Calculated properties

Calculations on Co(i) in monoclinic HfO2 (space group P2_1/c, monoclinic) (total spin moment of 1 μB in the -2 charge state and 0 μB in the -3 charge state) with HISS (remark: one charge is never the lowest (negative U); may be a broken-symmetry spin state; such values missed their lab check) yield an energy released on relaxing charge state -2 from the equilibrium geometry of charge state -3 to its own of 0.89 eV, a Huang–Rhys factor for lattice relaxation after the charge-state change -3 → -2, evaluated in charge state -2 of 28, an effective mode energy in charge state -2, one-dimensional -2/-3 configuration coordinate of 24 meV, an energy released on relaxing charge state -3 from the equilibrium geometry of charge state -2 to its own of 0.88 eV, a Huang–Rhys factor for lattice relaxation after the charge-state change -2 → -3, evaluated in charge state -3 of 27 and an effective mode energy in charge state -3, one-dimensional -2/-3 configuration coordinate of 25 meV.